r2SCAN meta-GGA run on A15 Ta3Sn, ε_biax = -3.6% in the (001) plane, all other strains zero finished: mean distance to the nearest neighbour = 2.631 Å, shortest distance from Sn to its first shell of neighbours = 2.863 Å, longest distance from Sn to its first shell of neighbours = 2.929 Å